Simulation summary

Crystal  Case  Functional  Remark  Stable charge across the gap of Si0.75Ge0.25 [e]
Si dangling bond (backed by three O) with P in place of the Si near the interface of SiO2 on Si0.75Ge0.25(001) strained to Si  3.6 Å into the amorphous SiO2 from interface 2  HISS  one site in one model; shallow levels aren't counted  0.00